DFT results

formula, symmetry, case, theory, remark, result
"TiN(111), with a full layer of O in the places of the next N, and H on one O in three", -, "N atom (in C2H7N, which has no bond to the surface; bonded to H and 2 C) of reacted Sn(NMe2)4 (split into C6H20N3Sn (with H2 from the slab, with no bond to the surface) and C2H7N (with H from the slab, with no bond to the surface)), coverage 1.08 per nm²", r²SCAN ΔSCF on r²SCAN+rVV10 geometries, not checked against measurements; an idealized termination; other products may be lower; the hole is probably overscreened in this small cell, "Fermi-referenced nitrogen 1s binding energy plus the adsorbate-free surface's work function, minus the 1s binding energy of nitrogen bonded to 2 C and Sn in gaseous Sn(NMe2)4 -0.29 eV; final-state (screening) part of the N 1s shift (relative to N bonded to 2 C and Sn in gaseous Sn(NMe2)4, after adding the adsorbate-free surface's work function) -0.51 eV"
Pb2ZrTiO6, R3m, Al on Zr's site, r²SCAN with HSE06 band edges, the host's gap is unsure; the carriers probably lie mostly on the host's atoms; this method missed its lab check, (+/-) level relative to the valence band maximum 0.29 eV; (+/-) level's depth below the conduction band minimum 3.58 eV
4H polytype of SiC (P6₃mc) with aluminum substituted for 2.78% of its carbon atoms (1.3×10²¹ dopants per cm³), -, "periodic array of neutral dopants, site beside 4 Si (quasi-cubic), at the undoped r2SCAN lattice, site symmetry 3m, no spin-orbit coupling", LAK on r²SCAN geometries, "not checked against measurements; another form is close in energy, and other methods may prefer it", percentage contribution of aluminum to the conduction band minimum (CBM) 1.6 %; conduction band edge spin splitting (minority minus majority) 0.032 eV
GeS2 with an amorphous structure, -, "one He atom, at one cell's lowest site, centred 3.34 Å from the nearest atom of the undisturbed glass, closest contact He to Ge 3.36 Å", r²SCAN on r²SCAN+rVV10 geometries, not checked against measurements; a learned potential made the glass, "insertion energy (from the gas phase, negative when bound) 0.02 eV"
two-atom system of uncharged Sc and Pd in free space, -, "lowest electronic state found, positive if the Pd end is positive", scalar-relativistic r²SCAN, -, electric dipole moment μ(r = 2 Å) -1.86 D
complexation equilibrium [Ni(H2O)6]²⁺ + C6H5O⁻ ⇌ [Ni(C6H5O)(H2O)5]⁺ + H2O in water, -, "ligand, in any protonation state: phenolate", ωB97M-V/C-PCM//B3LYP-D4 with no outer waters, the same calculation in ωB97M-V/SMD missed its lab check, lg K for complex formation at 25 °C 12.1
hexagonal PtPb, -, -, RPBE + Boltzmann transport, the same calculation in r2SCAN missed its lab check, "phonon-limited electron mean free path at 295 K along the a axis, calculated as ρλ divided by the phonon-limited resistivity 5.38 nm; λc at 295 K, electron mean free path from (ρλ)_c/ρph,c 4.06 nm; λe along a (current-weighted, T = 295 K) 6.07 nm; c-axis electron mean free path at 295 K (current-weighted average) 5.43 nm"
Si2H6 on clean RuAl(110), -, "coverage 1.00 per nm², reacted: split into 2 × SiH (on Ru) and 4 × H (on Ru), 4 Si-H and 1 Si-Si bonds opened", r²SCAN+rVV10, -, work function change upon adsorption -0.16 eV